{"formula": "Ca2Ti3O8", "sg": "C2/m", "xc": "HSEsol", "electronic permittivity": 4.11, "lowest optical vibration at Γ [cm⁻¹]": 108, "highest vibration at Γ, with the longitudinal shift [cm⁻¹]": 787}
{"formula": "8H-SiC", "xc": "r2SCAN+rVV10 with independent particles and HSE06's gap, at 589 nm", "birefringence at 589 nm, if that lies below the direct gap": 0.034, "refractive index at 589 nm, if that lies below the direct gap": 2.57}
{"formula": "NaLa5Te8", "sg": "I-4", "xc": "GGA-PBEsol", "shear modulus [GPa]": 28, "Young's modulus [GPa]": 71}
{"formula": "MgSc2O4", "sg": "Pnma", "xc": "DD-r2SCANH", "calculated band gap [eV]": 6.64}
{"formula": "MgV5O12", "sg": "P1", "xc": "Boltzmann equation in r2SCAN+U", "share of the lattice thermal conductivity that is tunnelling between modes at 300 K by the Boltzmann equation in r2SCAN+U [%]": 24.11, "mean width of the phonons, as a share of their frequency, at 300 K by the Boltzmann equation in r2SCAN+U [%]": 3.56}
{"formula": "Ag2MgSnS4", "sg": "P-42m", "xc": "r²SCAN", "net magnetic moment [μB per atom]": 0.00}
{"formula": "Nb6FeAl", "sg": "Pm-3", "xc": "r²SCAN", "shear modulus [GPa]": 81, "Young's modulus [GPa]": 209}
{"formula": "Sb3AsTe6", "sg": "P2_1/m", "xc": "HSE", "calculated band gap [eV]": 0.34}
{"formula": "Sn3Te2Se", "sg": "P-3m1", "xc": "r²SCAN", "volume [Å³ per atom]": 30.5}
{"formula": "KSn4Se8", "sg": "R-3m", "xc": "r2SCAN+rVV10", "net magnetic moment [μB per atom]": 0.00}
{"formula": "Cs12S3I5", "sg": "P-1", "xc": "r2SCAN+rVV10", "formation energy [eV per atom]": -1.38}
{"formula": "MgCdPo2", "sg": "R3m", "xc": "r2SCAN+rVV10", "shear modulus [GPa]": 11, "Young's modulus [GPa]": 30}